MACE-MPA-0 (machine-learned potential) predicts that K2CoNiF6 (space group P4/mmm) (+0.5% biaxial strain in the (001) plane) has an average volume per atom of 14.0 Å³ per atom.

PET-OMat-S (machine-learned potential) predicts that Fe4Co3Pt (space group Im-3m) has a K0 of 162 GPa.

PET-OMat-S (machine-learned potential) gives Ti3NbCo12 (space group Cmmm) a K0 of 186 GPa.

GFN1-xTB (tight binding) predicts that AlAs3Ga2 (space group P3m1) (uniaxial [11-20] strain of +2%) (remark: without LO-TO splitting) has a highest Γ-point phonon frequency of 326 cm⁻¹.